DFT results

hexagonal GaN (P63mc) with Hf substituting for 2.78% of the Ga atoms (1.2×10²¹ cm⁻³), neutral dopants arranged periodically, fixed undoped r2SCAN cell, without spin-orbit interaction by LAK on r²SCAN geometries (remark: the same calculation in HSE06 missed its lab check) → Fermi level above the valence band edge 4.026 eV, rise of the absorption edge 1.510 eV, optical effective mass of the electrons 0.467 m_e, unscreened plasma energy 1.90 eV
InGaZnO4 (R3m) with Ge on 4% of the In sites (4.9×10²⁰ cm⁻³), crystal with Ga and Zn in separate layers, periodic array of neutral dopants, at the undoped r2SCAN lattice, no spin-orbit coupling by DFT-r2SCAN (remark: the same calculation in HSE06 missed its lab check) → Fermi level above the valence band edge 2.467 eV, rise of the absorption edge 0.725 eV, optical effective mass of the electrons 0.357 m_e, unscreened plasma energy 1.38 eV
Se-doped GaSb (F-43m, 6.25% of Sb sites substituted, 1.1×10²¹ cm⁻³), neutral dopants in a periodic supercell, lattice constants fixed at the undoped r2SCAN+rVV10 values, without SOC by DFT-r2SCAN (remark: the same calculation in HSE06 missed its lab check; the Fermi level is uncertain; the sampled k-points may miss some valleys) → Fermi level above the valence band edge 1.082 eV, rise of the absorption edge 0.631 eV
InSb (F-43m) with Si replacing 1.56% of the In atoms (2.3×10²⁰ cm⁻³), neutral dopants in a periodic supercell, lattice constants fixed at the undoped r2SCAN+rVV10 values, without SOC by LAK on r²SCAN geometries (remark: the same calculation in HSE06 missed its lab check; the band is ill-defined at some k-points; the sampled k-points may miss some valleys) → Fermi level above the valence band edge 1.072 eV, rise of the absorption edge 0.772 eV, optical effective mass of the electrons 0.165 m_e, unscreened plasma energy 1.37 eV